compound; symmetry; functional; remark; Pugh's ductility index (B/G); v_l [km s⁻¹]; shear sound velocity [km s⁻¹]; mean sound speed [km s⁻¹]; θ_D [K]; minimum lattice contribution to the thermal conductivity [W/(m·K)]
Mg2La6ON; No. 225; r²SCAN+rVV10; metallic, and in good metals electrons carry most of the heat; 1.64; 4.39; 2.54; 2.82; 280; 0.59
WMn2Ba3O9; No. 164; r²SCAN+U; metallic, and in good metals electrons carry most of the heat; 1.89; 5.84; 3.25; 3.62; 457; 1.2
Ba3MgIn; Cmcm; DFT (r2SCAN); metallic, and in good metals electrons carry most of the heat; 1.46; 2.63; 1.57; 1.74; 146; 0.25
ScY12C7; No. 148; DFT (r2SCAN); metallic, and in good metals electrons carry most of the heat; 1.49; 5.54; 3.30; 3.65; 390; 0.87
Al3Rh2NiTi2Hf; No. 38; DFT (r2SCAN); metallic, and in good metals electrons carry most of the heat; 2.07; 6.03; 3.26; 3.64; 438; 1.1
RuNiLaSrO6; No. 7; r²SCAN+U; -; 2.26; 6.23; 3.29; 3.68; 476; 1.3
La5Sc; Cmmm; DFT (r2SCAN); metallic, and in good metals electrons carry most of the heat; 1.32; 2.87; 1.76; 1.95; 176; 0.33
Ca2NH; No. 227; DFT (r2SCAN); -; 1.35; 6.88; 4.20; 4.64; 549; 1.3
ordered Mg0.2Zn0.8S; No. 156; DFT (r2SCAN); -; 2.39; 5.59; 2.90; 3.24; 354; 0.85
AuK2RbO2; No. 58; DFT (r2SCAN); -; 2.02; 3.03; 1.65; 1.84; 192; 0.43
Sc2C; R-3m; DFT (r2SCAN); -; 1.75; 6.86; 3.91; 4.34; 496; 1.2
AlMg2La3; No. 164; DFT (r2SCAN); metallic, and in good metals electrons carry most of the heat; 1.60; 3.94; 2.30; 2.55; 245; 0.49
Sr4Mg3Ir2; C2/m; DFT (r2SCAN); metallic, and in good metals electrons carry most of the heat; 1.75; 3.22; 1.83; 2.04; 195; 0.40
InCu2IrSc4; No. 166; DFT (r2SCAN); metallic, and in good metals electrons carry most of the heat; 2.41; 4.79; 2.47; 2.77; 313; 0.78
Cr2MnSe2S2; No. 216; DFT (r2SCAN); -; 2.39; 5.22; 2.70; 3.02; 332; 0.80
NiCs2H6; No. 225; DFT (r2SCAN); -; 2.45; 2.62; 1.35; 1.51; 169; 0.42